Ag3O4(010) surface (space group #14), 9.3 Å thick layer
functional: PBE
average distance from each atom to its closest neighbor: 2.030 Å
geometric slab thickness excluding atomic radii: 7.964 Å
shortest interatomic contact: 1.996 Å

InGaSe2 (space group #160), 2D sheet, 2 ML
functional: PBE+D3(BJ)
average distance from each atom to its closest neighbor: 2.572 Å
geometric thickness (center to center of the outermost atoms): 13.29 Å
average layer-to-layer distance: 8.168 Å

GaAl3N3P (space group P3m1), (11-20) surface, 5.0 Å film
functional: PBE
average distance from each atom to its closest neighbor: 1.915 Å
geometric slab thickness excluding atomic radii: 4.449 Å
shortest interatomic contact: 1.799 Å

CdZnSe2(11-20) surface (space group #156), 8.3 Å thick layer
functional: PBEsol
average distance from each atom to its closest neighbor: 2.453 Å
geometric slab thickness excluding atomic radii: 6.906 Å
shortest interatomic contact: 2.374 Å

PdCo2(10-10) surface (space group #164), 11.4 Å thick layer
functional: PBE
average distance from each atom to its closest neighbor: 2.441 Å
geometric slab thickness excluding atomic radii: 9.909 Å
shortest interatomic contact: 2.359 Å

ReSTe(001) surface (space group #216), 5.1 Å thick layer
functional: PBE
average distance from each atom to its closest neighbor: 2.469 Å
geometric slab thickness excluding atomic radii: 3.382 Å
shortest interatomic contact: 2.314 Å

HfZrSe2Te2 (space group P2/m), sheet, 2 layers
functional: rev-vdW-DF2
average distance from each atom to its closest neighbor: 2.745 Å
geometric thickness (center to center of the outermost atoms): 10.27 Å
average layer-to-layer distance: 6.537 Å

CaZn2Si2(100) surface (space group #44), 8.2 Å thick layer
functional: PBE
average distance from each atom to its closest neighbor: 2.615 Å
geometric slab thickness excluding atomic radii: 6.393 Å
shortest interatomic contact: 2.446 Å

Mo, (110) film, about 9 Å thick, with Ag for the outermost Mo
functional: LDA
average distance from each atom to its closest neighbor: 2.644 Å
geometric thickness (center to center of the outermost atoms): 6.731 Å
shortest interatomic distance between a substituted site and the remainder of the film: 2.803 Å

Pt3Au2Cu (space group C2/m), (100) surface, 17.3 Å film
functional: PBE
average distance from each atom to its closest neighbor: 2.710 Å
geometric slab thickness excluding atomic radii: 15.89 Å
shortest interatomic contact: 2.655 Å

alpha-LaC2(110) surface, 16.8 Å thick layer
functional: PBE
average distance from each atom to its closest neighbor: 1.744 Å
geometric slab thickness excluding atomic radii: 14.02 Å
shortest interatomic contact: 1.288 Å

TiGeSi (space group C2/c), (010) surface, 8.4 Å film
functional: PBEsol
average distance from each atom to its closest neighbor: 2.539 Å
geometric slab thickness excluding atomic radii: 7.375 Å
shortest interatomic contact: 2.520 Å

ScAl3N4(010) surface (space group #8), 6.5 Å thick layer
functional: PBE
average distance from each atom to its closest neighbor: 1.863 Å
geometric slab thickness excluding atomic radii: 5.226 Å
shortest interatomic contact: 1.806 Å

Ruddlesden-Popper Ba2SnO4(001) surface, 6.6 Å thick layer
functional: LDA
average distance from each atom to its closest neighbor: 2.257 Å
geometric slab thickness excluding atomic radii: 4.054 Å
shortest interatomic contact: 2.027 Å

CuO(101) surface (space group #131), 5.0 Å thick layer
functional: PBEsol
average distance from each atom to its closest neighbor: 1.836 Å
geometric slab thickness excluding atomic radii: 3.508 Å
shortest interatomic contact: 1.813 Å

InN(110) surface (space group #216), 8.8 Å thick layer
functional: PBEsol
average distance from each atom to its closest neighbor: 2.111 Å
geometric slab thickness excluding atomic radii: 7.143 Å
shortest interatomic contact: 2.054 Å

CaCd2C3N6(010) surface (space group #12), 10.7 Å thick layer
functional: r2SCAN
average distance from each atom to its closest neighbor: 1.501 Å
geometric slab thickness excluding atomic radii: 9.025 Å
shortest interatomic contact: 1.226 Å

HfO2(100) surface (space group #137), 3.6 Å thick layer
functional: PBEsol
average distance from each atom to its closest neighbor: 1.988 Å
geometric slab thickness excluding atomic radii: 1.896 Å
shortest interatomic contact: 1.988 Å

Fe2Mn(0001) surface (space group #164), 17.9 Å thick layer
functional: PBEsol
remark: not the ground state; doubtful
average distance from each atom to its closest neighbor: 2.394 Å
geometric slab thickness excluding atomic radii: 15.79 Å
shortest interatomic contact: 2.357 Å

Cd2ZnSSe2(100) surface (space group #119), 6.3 Å thick layer
functional: r2SCAN
average distance from each atom to its closest neighbor: 2.472 Å
geometric slab thickness excluding atomic radii: 4.566 Å
shortest interatomic contact: 2.412 Å

brookite TiO2(010) surface, 9.2 Å thick layer
functional: PBEsol
average distance from each atom to its closest neighbor: 1.844 Å
geometric slab thickness excluding atomic radii: 8.800 Å
shortest interatomic contact: 1.781 Å

Cd3Zn3TeS2Se3(10-10) surface (space group #157), 6.3 Å thick layer
functional: PBE
average distance from each atom to its closest neighbor: 2.424 Å
geometric slab thickness excluding atomic radii: 4.491 Å
shortest interatomic contact: 2.270 Å

clausthalite (PbSe), (110) surface plane, 8.8 Å thick layer
functional: PBE
average distance from each atom to its closest neighbor: 2.881 Å
geometric slab thickness excluding atomic radii: 6.472 Å
shortest interatomic contact: 2.875 Å

alpha-cristobalite GeO2(100) surface, 7.4 Å thick layer
functional: PBEsol
average distance from each atom to its closest neighbor: 1.765 Å
geometric slab thickness excluding atomic radii: 4.925 Å
shortest interatomic contact: 1.755 Å

CsO3Cl(100) surface (space group #31), 13.1 Å thick layer
functional: PBE
average distance from each atom to its closest neighbor: 1.845 Å
geometric slab thickness excluding atomic radii: 11.90 Å
shortest interatomic contact: 1.506 Å

Fe, slab cut parallel to the (001) plane, t ≈ 7 Å, outermost Fe atoms replaced with Ti
functional: PBE
average distance from each atom to its closest neighbor: 2.454 Å
geometric thickness (center to center of the outermost atoms): 5.712 Å
shortest interatomic distance between a substituted site and the remainder of the film: 2.448 Å

Ga2Se3 (space group P6122), (0001) surface, 12.8 Å film
functional: PBEsol
average distance from each atom to its closest neighbor: 2.399 Å
geometric slab thickness excluding atomic radii: 10.29 Å
shortest interatomic contact: 2.361 Å

α-B(0001) surface, 8.3 Å thick layer
functional: r2SCAN
average distance from each atom to its closest neighbor: 1.714 Å
geometric slab thickness excluding atomic radii: 6.774 Å
shortest interatomic contact: 1.670 Å

Fe2CoNi(110) surface (space group #47), 8.2 Å thick layer
functional: PBE
average distance from each atom to its closest neighbor: 2.455 Å
geometric slab thickness excluding atomic radii: 6.165 Å
shortest interatomic contact: 2.439 Å

Ga2SeS (space group #156), 2D sheet, 3 ML
functional: PBE+D3(BJ)
average distance from each atom to its closest neighbor: 2.419 Å
geometric thickness (center to center of the outermost atoms): 20.42 Å
average layer-to-layer distance: 7.837 Å

BiYO3(11-20) surface (space group #156), 7.5 Å thick layer
functional: PBE
average distance from each atom to its closest neighbor: 2.155 Å
geometric slab thickness excluding atomic radii: 6.700 Å
shortest interatomic contact: 2.086 Å

MoSiC2(11-20) surface (space group #186), 4.6 Å thick layer
functional: LDA
average distance from each atom to its closest neighbor: 1.848 Å
geometric slab thickness excluding atomic radii: 3.206 Å
shortest interatomic contact: 1.789 Å